Task: estimate the HSE06 at r2SCAN's lattice result for the hydrogen-chlorine pair (H_i–Cl_O) in monoclinic zirconium(IV) oxide (P21/c) (q = -1, 3-coordinate O site, point group C1).
Answer: shortest defect bond length d_H-Zr from a single-k-point calculation in the 72-site supercell 1.944 Å

Task: estimate the HISS result for an O vacancy with 2 N in place of 2 O beside it near the interface of orthorhombic Hf0.5Zr0.5O2(100) on amorphous Al2O3 (0.7 Å into the amorphous Al2O3 from interface 1) (remark: one site in one model; the glass itself may hold the carrier; the same calculation in HSE06 missed its lab check).
Answer: Et − EV (0/-1, o-Hf0.5Zr0.5O2) 6.17 eV and Et − EV (-1/-2, o-Hf0.5Zr0.5O2) 6.28 eV

Q: What does r2SCAN+rVV10 give for anatase TiO2 with 4 interstitial H and 1 Ti vacancy in 16 formula units (lowest arrangement found, stress-free) (remark: this method missed its lab check; the rutile cell can't hold a distortion that may lower it; these methods wrongly put other TiO2 phases below rutile)?
A: The energy relative to rutile is 2.6 meV per formula unit.

Task: estimate the HSE06 on r2SCAN geometries result for an Co atom inserted into amorphous Na2Si2O5 (q = +2, EF = Eg/2 above the VBM, average of the lowest-energy sites of all cells) (remark: not checked against measurements; a learned potential made the glass).
Answer: solution energy referenced to the isolated Co atom -3.57 eV

Task: estimate the DFT (PBEsol) result for Y/W co-substituted Pca2₁ HfO2 (Y on 6.25% of cation sites, W on 3.12% of cation sites) (fully relaxed, single Hf29Y2WO64 SQS).
Answer: tr(ε^S)/3 (static, relative) 23.2, static dielectric constant along the long a axis at fixed strain 20.6, low-frequency dielectric constant along [010], clamped cell 25.8 and static dielectric constant parallel to the polarization axis c at constant strain 23.1

Q: What does RPBE//rev-vdW-DF2 give for AlHCl2(a) → AlCl2(a) + H(a) on the Al-terminated (10-11) face of Ni2Al3?
A: The transition-state energy relative to the adsorbed reactant is 0.34 eV and the transition-state energy relative to the gas-phase reactant is -1.35 eV.

Q: What does hybrid DFT (HSE06) give for Sc on Al's site next to Y on Al's site in wurtzite AlN (P63mc) (charge -1, spin 1/2, about C1 symmetry, nucleus: Al with 4 N at 1.85 to 1.90 Å, 5.4 Å from the atom with the most spin) (remark: rough, as it's sensitive to the k-mesh; the isotropic part lacks core polarization)?
A: The aluminum-27 A-tensor principal value closest to zero is 15.5 MHz, the intermediate-magnitude principal value of the ²⁷Al hyperfine tensor is 15.7 MHz and the largest-magnitude principal value of the ²⁷Al hyperfine tensor is 17.4 MHz.

Task: estimate the rev-vdW-DF2 result for the reaction CH3CH(CH3)OH* → CH3CH(CH2)OH* + H* on Mo(110) precovered with 10.7 CO per nm² (1.12 nm² cell) (remark: this method missed its lab check on clean surfaces' barriers).
Answer: transition-state energy relative to the adsorbed reactant 0.98 eV and transition-state energy relative to the gas-phase reactant 0.73 eV

Q: What does RPBE//r2SCAN+rVV10 give for the reaction Zn* + F* + H(Me2amd)(g) → Zn(Me2amd)* + HF(g) (Me2amd = N,N'-dimethylacetamidinate) at the added Zn atom (originally bonded to 5 F) on ZnF2(110) slab with one more ZnF2 unit (1.65 nm² surface cell) (remark: not checked against measurements)?
A: The energy of reaction for ligand uptake is 0.65 eV.

Task: estimate the DFT (r2SCAN) result for a V_O–2H complex near the interface of SiO2 on the polar GaN faces (1.4 Å into amorphous SiO2 from interface 2 (N face, (000-1), of GaN)) (remark: one site in one model; includes a wider rearrangement of the stack; not checked against measurements).
Answer: passivation energy gain relative to 2 free H atoms (positive = bound), for charge +2 both with and without the added atoms 4.60 eV and binding energy relative to 2 free H atoms (positive if bound), Fermi level at mid-gap of GaN 4.60 eV

Task: estimate the DFT (PBEsol) result for Zn at the coincidence-site interface formed by joining Cu(111) to Ti(0001) (one impurity atom per 0.66 nm², near-coincidence match of 4:3 surface cells, in-plane rotation 30°, misfit accommodated by straining the titanium -0.6% and -0.6%) (remark: the same calculation in r2SCAN missed its lab check; an idealized interface, with no sites tried inside the Ti; the conductor would break within itself first).
Answer: effect of solute on work of separation, per solute atom, Rice-Wang (positive = cohesion-enhancing, negative = embrittling), Ti-side fracture surface carrying the solute 0.10 eV

Q: What does DFT (PBEsol) give for the band of the O-H stretch of weakly hydrogen-bonded OH bonded to Hf and two La (one mode per cell) at the reacting site after the step O-H* + O-HfCl3* → (O)2HfCl2* + HCl (earlier: HfCl4 binds at O-H and loses Cl as HCl) on hydroxylated h-La2O3(0001) (10.0 OH nm⁻²) (cell area 1.2 nm²) (remark: one of several forms of this termination; the product may have lower forms)?
A: The average length of the bonds undergoing the stretching vibration is 0.992 Å.